First-principles data

HSEsol predicts that the (010) surface of Sr3Cd2P4 (C2/m, no. 12) (6.4 Å thick film) (remark: doubtful: the cells may differ in a second way, such as a distortion that only some of them made, so their differences needn't come from the stated change) has a valence band maximum below the vacuum level of 3.47 eV. HSEsol gives the (100) surface of CaNiO3 (I4/mcm) (5.0 Å film) a max. atomic spin moment m_s of 0.670 Bohr magnetons. LDA+U gives the (11-20) surface of CaZrNi2Sb2 (R3m, no. 160) (8.7 Å thick film) a valence band maximum below the vacuum level of 4.03 eV. PBEsol predicts that cadmium substituting for silver in SrAg2Al5 (Immm, no. 71) (1/8 substitution) has a substitutional energy of 0.69 eV. HSE06 gives the (11-20) surface of CsGeBiBr6 (P312, no. 149) (14.5 Å thick film) an electron affinity χ of 3.43 eV. r²SCAN gives CuPd4O8 (R3m, no. 160) a total magnetic moment per atom of 0.03 μB per atom. PBEsol predicts that BaSrPt (P3m1, no. 156) has a volume per atom of 40.1 Å3/atom. HSEsol gives the (100) surface of ordered Mg0.5Cd0.5S0.5Se0.5 (Pmn2_1, no. 31) (6.2 Å thick film) a calculated lowest direct band-gap energy E_dir of 3.267 eV. r²SCAN gives Cr2TiHf2N5 (R-3m) a unit-cell parameter a of 3.095 Å and a c-axis length of 36.87 Å. r2SCAN+SOC predicts that the (001) surface of YAu2 (I4/mmm, no. 139) (17.9 Å thick film) has a calculated bandgap of 0.00 eV. BLYP+D3(BJ) gives Si substituting for Al (next to 1 Al and 3 Te) in GaAl2Te3 (C2/m) (1 in 12) a calculated largest energy gap near the Fermi level of 1.335 eV and a calculated occupied-unoccupied gap of 0.000 eV. r2SCAN+SOC predicts that the (11-20) surface of titanium monoselenide (P-6m2, no. 187) (11.8 Å thick film) has a N(E) within ~0.2 eV of E_F of 0.484 states/eV per atom. PBEsol gives TaAlCo4 (F-43m, no. 216) a calculated bandgap of 0.00 eV. LDA predicts that L12 TiPd3 has a N(E) within ~0.4 eV of E_F of 0.925 states/eV per atom. LDA gives a neutral Ta interstitial in Ta3TiC2Sn2 (P3m1) (32-atom cell) a N(E) within ~0.4 eV of E_F of 0.526 states/eV per atom. HSE06 predicts that Hf3ZrN (Pm-3m, no. 221) has a volume per atom of 18.4 Å3/atom.